HSE06 hybrid DFT gives As incorporated on the O sublattice in rhombohedral barium metatitanate a shortest As–Ti separation, defect charge 0 of 2.35 Å, an As dopant offset from the lattice site at q = 0 of 0.10 Å, a shortest As–Ti separation, defect charge -1 of 2.29 Å and an As dopant offset from the lattice site at q = -1 of 0.08 Å.